First-principles data

WSi2 (C11b), (114)[1-10] symmetric tilt GB, Ti on W site (X_W substitutional at the GB, distance to GB plane 2.5 Å, one X atom per 0.82 nm²) was studied in r2SCAN (remark: not checked against measurements), where its segregation energy from a substitutional site in bulk WSi2 (negative if bound) equals -0.20 eV.